DFT-r2SCAN gives an In atom (neighbours O at 2.05, 2.06, 2.10 and 2.11 Å; nearest metal Zn at 3.07 Å; 2.53 Å from the defect) at an O vacancy (charge +2; the missing O was bonded to 1 In, 1 Ga and 1 Zn; nearest metals Ga at 2.1 Å, In at 2.5 Å, Zn at 2.5 Å, In at 3.3 Å and Ga at 3.4 Å) in amorphous InGaZnO4 of low density (4.75 g/cm³) (remark: not checked against measurements; a learned potential made the glass; without the cell's charged background, about 0.2 eV higher per unit of positive charge; with the core hole its sign may differ) an In 1s XPS binding energy shift (initial-state approximation) referenced to the mean of all In sites in the defect-free film of 0.91 eV and a ΔE<sub>B</sub>(In 1s, initial state) with respect to the same site in the defect-free cell of 1.18 eV.